Fr6H2BrCl3 in Cm, +1.5% biaxial strain in the (100) plane; PET-MAD-S 1.6 (machine-learned potential); strain energy E<sub>s</sub> 1.129 meV/atom; average in-plane stress (σ<sub>xx</sub> + σ<sub>yy</sub>)/2 (tensile > 0) 0.282 GPa
MgIn<sub>2</sub>ZrN<sub>4</sub> in I-42m; PET-OMat-S (machine-learned potential); minimum optical phonon frequency ω<sub>min</sub> at the Γ point (imaginary modes negative) 128.3 cm^-1
CaPdCuGa in R3m; r2SCAN meta-GGA; lattice constant a 4.307 Å; cell parameter along the c axis 14.78 Å; crystal density 5.870 g/cc; average distance from each atom to its closest neighbor 2.601 Å
ZnAlSbTe in R3m; r2SCAN meta-GGA; electron effective mass m* 0.14 m₀